At the HSE06 level, substitutional Cs on the Ba site (CsBa) in Li₂BaCaP₂ in P-3m1 (1 out of 4) (remark: doubtful: it includes the strain energy of another functional's geometry) shows a substitution energy E_sub of 3.03 eV.